Calculated properties

When Cd3STe2 (P-3m1) (on the lattice of Ca3STe2) is calculated with WC, the DOS within ~0.2 eV of EF is 0.429 states/eV per atom.

When YFe2Si2 (yttrium iron silicide) (I4/mmm) is calculated with LDA (VWN), the DOS within ~0.2 eV of EF is 0.861 states/eV per atom.

We ran r2SCAN+SOC on the La-Y-Cd compound La2YCd (P4/mmm) (remark: doubtful) and found that its DOS within ~0.2 eV of EF is 1.322 states/eV per atom.

When Hf2Si (I4/mcm) (+2.4% biaxial strain in the (001) plane) is calculated with HSEsol (remark: doubtful), the DOS within ~0.2 eV of EF is 0.316 states/eV per atom.

When Ti2TaSb (titanium tantalum antimonide) (P4/mmm) is calculated with TM, the DOS within ~0.2 eV of EF is 0.713 states/eV per atom and the Fermi-surface average of vF is 3.462 10⁵ m/s.

We ran DFT (r2SCAN) on the Hf-Ti-Mn compound Hf2Ti3Mn (R-3m) and found that its DOS within ~0.2 eV of EF is 1.207 states/eV per atom.

When HfPtSSe3 (P3m1) (at 6 GPa) is calculated with DFT (LDA), the DOS within ~0.2 eV of EF is 0.183 states/eV per atom.

When Cu2Zn4AlSi (P-6m2) is calculated with r2SCAN+SOC, the DOS within ~0.2 eV of EF is 0.271 states/eV per atom.

When 1T-VSe2 (+1.5% shear strain between [1-100] and [11-20]) is calculated with rVV10, the DOS within ~0.2 eV of EF is 0.538 states/eV per atom, the Fermi-surface average of vF is 2.796 10⁵ m/s, the spin polarization ratio near the Fermi energy is 7.91 %, the largest single-site spin moment (m_max) is 0.835 μ_B, the E_strain is 0.630 meV per atom and the τ_shear is 0.650 GPa.

We ran hybrid DFT (HSE06) on LaZrCu2Sb2 (lanthanum zirconium copper antimonide) (P-3m1) (remark: doubtful: the average over energy may be far from the value at the Fermi level itself, and can even change the other way) and found that its DOS within ~0.2 eV of EF is 0.354 states/eV per atom.

We ran DFT-PBEsol on the Pt-Ag-Ga compound Pt2AgGa (I4/mmm) and found that its DOS within ~0.2 eV of EF is 0.264 states/eV per atom and its Fermi-surface average of vF is 9.797 10⁵ m/s.

When LaMg2Si2 (lanthanum magnesium silicide) (I4/mmm) is calculated with DFT (LDA), the DOS within ~0.2 eV of EF is 0.466 states/eV per atom.

When antiperovskite La3InO (+1.5% uniaxial strain along [110]) is calculated with MN15-L, the DOS within ~0.2 eV of EF is 0.577 states/eV per atom.

When CdSn2As2 (cadmium tin arsenide) (R-3m) (+3% shear strain between [11-20] and [1-100]) is calculated with LAK, the DOS within ~0.2 eV of EF is 0.257 states/eV per atom.

When WTaN2 (P3m1) (on the lattice of WMoN2) is calculated with HISS+SOC, the DOS within ~0.2 eV of EF is 0.500 states/eV per atom and the Fermi-surface average of vF is 3.262 10⁵ m/s.

We ran r2SCAN+rVV10 on Sr2Fe2OS2Cl2 (I4/mmm) (+2% uniaxial strain along [001], other dimensions held) and found that its DOS within ~0.2 eV of EF is 0.317 states/eV per atom, its spin polarization ratio near the Fermi energy is -99.96 % and its largest single-site spin moment (m_max) is 3.578 μ_B.

We ran DFT (LDA) on the In-Ga-Bi compound In2GaBi3 (I-4m2) (on the lattice of In2GaSb3) and found that its DOS within ~0.2 eV of EF is 0.066 states/eV per atom.

We ran optPBE-vdW on TiPt2Ni (P4/mmm) (on the lattice of ZrPt2Ni) and found that its DOS within ~0.2 eV of EF is 0.553 states/eV per atom, its Fermi-surface average of vF is 1.942 10⁵ m/s and its largest single-site spin moment (m_max) is 0.000 μ_B.

When Cr3N (chromium nitride) (P6322) is calculated with HSE12s, the DOS within ~0.2 eV of EF is 0.639 states/eV per atom.

We ran LDA+SOC on white tin (Sn) (-0.5% uniaxial strain along [001]) and found that its DOS within ~0.2 eV of EF is 0.458 states/eV per atom, its Fermi-surface average of vF is 12.71 10⁵ m/s, its E_strain is 0.169 meV per atom and its uniaxial stress (tension positive) is -0.402 GPa.

We ran DFT (LDA) on ZrSeTe (P-3m1) and found that its DOS within ~0.2 eV of EF is 0.304 states/eV per atom.

When the La-Au-Ga compound La3AuGa2 (P4/mmm) is calculated with DFT (LDA), the DOS within ~0.2 eV of EF is 0.788 states/eV per atom.

We ran r2SCAN+SOC on the Au-Ag-Zn compound Au3AgZn4 (R-3m) (at 5 GPa) and found that its DOS within ~0.2 eV of EF is 0.228 states/eV per atom.

We ran hybrid DFT (HSE06) on Ge2SiC (P-4m2) (at 12 GPa) and found that its DOS within ~0.2 eV of EF is 0.015 states/eV per atom.

We ran DFT-PBEsol on the Mo-Ni-Al compound MoNi2Al3 (P4/mmm) and found that its DOS within ~0.2 eV of EF is 0.480 states/eV per atom, its modulus of rigidity (Hill average) is 74.48 GPa, its modulus of elasticity (Hill average) is 196.3 GPa, its elastic constant C11 is 265.2 GPa, its elastic constant C12 is 135.4 GPa and its elastic constant C13 is 150.8 GPa.

When La2HfN (lanthanum hafnium nitride) (Immm) is calculated with WC, the DOS within ~0.2 eV of EF is 0.919 states/eV per atom and the Fermi-surface average of vF is 2.995 10⁵ m/s.

When the Nb-Rh-Cu compound NbRh2Cu (P4/mmm) is calculated with WC, the DOS within ~0.2 eV of EF is 0.243 states/eV per atom and the Fermi-surface average of vF is 4.945 10⁵ m/s.

When the Ba-Pt-Cu compound BaPt3Cu2 (P6/mmm) is calculated with OFR2, the DOS within ~0.2 eV of EF is 0.516 states/eV per atom.

When Fe2Co3Ge (iron cobalt germanide) (P-3m1) is calculated with DFT (r2SCAN), the DOS within ~0.2 eV of EF is 0.212 states/eV per atom, the spin polarization ratio near the Fermi energy is 39.39 % and the largest single-site spin moment (m_max) is 3.152 μ_B.

When Ga2Al2AsSb3 (P3m1) is calculated with DFT (LDA), the DOS within ~0.2 eV of EF is 0.035 states/eV per atom, the modulus of rigidity (Hill average) is 33.20 GPa, the modulus of elasticity (Hill average) is 83.80 GPa, the elastic constant C11 is 105.8 GPa, the elastic constant C12 is 38.82 GPa and the elastic constant C13 is 27.60 GPa.

When ZrVNbN3 (zirconium vanadium niobium nitride) (P3m1) is calculated with DFT (r2SCAN), the DOS within ~0.2 eV of EF is 0.605 states/eV per atom.

We ran BEEF-vdW on Sc2As (scandium arsenide) (P-62m) (remark: doubtful: the average over energy may be far from the value at the Fermi level itself, and can even change the other way) and found that its DOS within ~0.2 eV of EF is 1.243 states/eV per atom.